First-principles data

We ran rev-vdW-DF2 on the decomposition of surface-bound SiF<sub>3</sub> to surface-bound SiF<sub>2</sub> and fluorine adatom on Ir(100) and found that its length of the breaking Si-F bond in the transition state is 2.49 Å, its transition-state imaginary-mode wavenumber with immobile slab atoms, sign dropped is 166 cm^-1, its transition-state net Bader charge of the adsorbate is -0.02 e and its ZPVE correction to the forward barrier height is -0.04 eV.